DFT-r2SCAN gives Nb_Al in Al2Pt in Fm-3m a Nb Bader charge of 1.37 e, a Nb magnetic moment of 0 μB, a defect relaxation volume of 5.4 Å3, a closest Nb-Pt contact of 2.58 Å and a closest Nb-Al contact of 3.00 Å.
DFT-r2SCAN predicts that Nb on W's site next to P on Se's site in 2H-WSe2 in P63/mmc (2H polytype, at the measured lattice, charge 0, atom: Nb with 1 P at 2.43 Å and 5 Se at 2.56 to 2.59 Å, part of the defect) has a ground-state q_Bader(Nb) of 1.43 e.